Computed values

| compound | case | functional | remark | molecular adsorption energy (negative if bound) [eV] |
|---|---|---|---|---|
| amorphous SiO$_2$ with 4.1×10¹⁴ OH/cm² | tetrakis(tert-butoxo)hafnium adsorbed on a full inhibitor layer of bis(dimethylamino)dimethylsilane (bound by SiMe2(NMe2)2 + H* → SiC4H12N* + C2H7N; 2.1 per nm²), less one molecule per cell,, 1.45 nm² cell | HSE06-D3(BJ)//r2SCAN+rVV10 | not checked against measurements; crowded by its periodic images; one patch of a glass that a learned potential made; the reference layer relaxed to a lower form; the slab has a lower form | -1.12 |
| amorphous Al$_2$O$_3$ with 7.2×10¹⁴ OH/cm² | trimethylgallium adsorbed on a full inhibitor layer of (dimethylamino)trimethylsilane (bound by SiMe3(NMe2) + H* → SiC3H9* + C2H7N; 2.7 per nm²), less one molecule per cell,, 1.11 nm² cell | r2SCAN+rVV10 | not checked against measurements; one patch of a glass that a learned potential made; the slab has a lower form | -1.28 |
| amorphous HfO$_2$ with 6.7×10¹⁴ OH/cm² | pentakis(dimethylamido)tantalum adsorbed, 1.19 nm² cell | r2SCAN+rVV10 | not checked against measurements; a lower, reacted state exists; one patch of a glass that a learned potential made | -1.35 |
| amorphous Si$_3$N$_4$ film surface with NH$_2$ and NH site densities of 4.3 and 4.3 nm⁻², respectively | bis(dimethylamino)dimethylsilane adsorbed, 1.16 nm² cell | r2SCAN+rVV10 | not checked against measurements; one patch of a glass that a learned potential made; the slab has a lower form | -0.75 |
| bare ruthenium(0001) | tetrakis(dimethylamido)hafnium adsorbed on a full inhibitor layer of methanesulfonic acid (bound by MeSO3H → CH3SO3* + ½ H2; 5.7 per nm²), 1.57 nm² cell | rev-vdW-DF2//r2SCAN+rVV10 | not checked against measurements | -0.58 |
| bare tungsten(110) | HfI4 adsorbed on a full inhibitor layer of acetic acid (bound by AcOH → C2H3O2* + ½ H2; 7.4 per nm²), less one molecule per cell,, 1.48 nm² cell | rev-vdW-DF2//r2SCAN+rVV10 | not checked against measurements | -0.47 |
| bare copper(111) | H2O adsorbed on a full inhibitor layer of hexafluoroacetylacetone (enol) (bound by Hhfac → C5HO2F6* + ½ H2; 2.7 per nm²), 1.48 nm² cell | optB88-vdW//r2SCAN+rVV10 | r2SCAN+rVV10 missed its lab check on layers' densities and losses; includes a rearrangement of the surface | -0.53 |